1. BaSn2Ge2 (No. 139), (1 0 0) slab, slab thickness = 7.4 Å: mBEEF (remark: doubtful) DOS near EF (about ±0.2 eV) 0.494 states/eV per atom
2. ordered Rb2Se0.25S0.25Te0.5 (No. 10): WC ΔH_mix relative to Rb4SeTe (R-3m) and Rb4STe (R-3m) 0.673 meV per atom
3. MnCoPdAu6 (No. 8): HISS volume 17 A^3/atom
4. Ge2Bi2Se5, Br substituting for Se (next to 3 Bi) in a sheet, 20% Br: hybrid DFT (HSE06) (remark: doubtful) vacuum work function 4.4 eV
5. Nb2Rh9Zn (No. 123), neutral Nb_Zn center, 48 atoms/cell: DFT-PBEsol DOS near EF (about ±0.4 eV) 0.800 states/eV per atom
6. Ti2TeSe6 (No. 12), nanosheet, layer count 3: HSE12 computed Eg (direct) 0.838 eV
7. Ca3Ag2Ge4 (No. 12), (0 1 0) slab, slab thickness = 8.7 Å: DFT-PBEsol nearest-neighbor distance averaged over all atoms 2.678 Å, vertical distance between the film's topmost and bottommost nuclei 6.692 Å, closest atom–atom distance 2.479 Å
8. titanium(II) sulfide (No. 194): MS-PBEl DOS near EF (about ±0.4 eV) 0.578 states/eV per atom
9. Nb3S4 (P63/m), Br substituting for S (6-fold site), 6.25% Br: SOGGA11 DOS near EF (about ±0.4 eV) 0.417 states/eV per atom
10. TiPdGe (P63mc), (11-20) surface, 4.2 Å film: DFT (r2SCAN) nearest-neighbor distance averaged over all atoms 2.573 Å, vertical distance between the film's topmost and bottommost nuclei 2.493 Å, closest atom–atom distance 2.540 Å
11. Heusler NbNi2Ga (Fm-3m), Hf substituting for Nb, 1 in 8: DFT (r2SCAN) substitution energy -0.9 eV
12. Na2AgP (Cmcm), Pb substituting for Na, 1 in 16: r2SCAN+rVV10 substitution energy 1.6 eV
13. BiAs2SbSe2Te4 (No. 6): HSE06+D3 density ρ 6.558 g/cm3, nearest-neighbor distance averaged over all atoms 2.758 Å, unit-cell parameter a 7.229 Å, length of lattice vector b 4.065 Å, c lattice constant 19.95 Å, angle between the a and c axes of the conventional cell 97.18 degrees
14. FeCoPd2P2 (P-4m2), Li substituting for Pd, 1 in 8: hybrid DFT (HSE06) substitution energy -0.3 eV
15. ZrNi2Si2 (No. 129), (1 0 0) slab, slab thickness = 3.8 Å: DFT (r2SCAN) DOS near EF (about ±0.2 eV) 0.584 states/eV per atom
16. Ti4W4C5 (R3m): DFT (LDA) DOS near EF (about ±0.4 eV) 0.468 states/eV per atom
17. CdZn2STe2 (No. 119), neutral v_Te center, 30 atoms/cell: GW (G0W0 from r2SCAN) computed largest gap near EF 2.176 eV, computed energy gap between occupied and unoccupied states 2.176 eV
18. MgZr2As2 (No. 127), Sc_Zr center, 1 of 12 replaced: hybrid DFT (HSE06) DOS near EF (about ±0.4 eV) 0.299 states/eV per atom
19. ZrMoZn4 (No. 216), neutral Zr_Zn center, 24-atom supercell, referenced to the pure elements: DFT (LDA) (remark: doubtful: it includes the strain energy of another functional's geometry) E_form 0.9 eV
20. In5Al2As4Sb3 (No. 8): PBEsol0 computed largest gap near EF 0.821 eV, computed energy gap between occupied and unoccupied states 0.821 eV
21. ordered In0.4Ga0.6P0.2As0.8 (No. 44), (0 1 0) slab, slab thickness = 10.2 Å: hybrid DFT (HSE06) EA 4.2 eV
22. Ta3VCr7Al (No. 156), neutral Va_Ta center (next to 1 Al, 12 Cr and 3 Ta), 36-atom supercell, referenced to the pure elements: DFT (LDA) (remark: doubtful: it includes the strain energy of another functional's geometry) E_form 5.3 eV
23. K3H2F (No. 164): DFT (LDA) computed band gap Eg 3.1 eV
24. BaY2S3 (P-3m1), Br substituting for S (next to 3 Ba and 3 Y), 8.33% Br: DFT (r2SCAN) unit-cell parameter a 4.049 Å, c lattice constant 10.35 Å, mean dopant–neighbour distance over the 6 closest atoms 3.130 Å, change in average atomic volume 1.219 %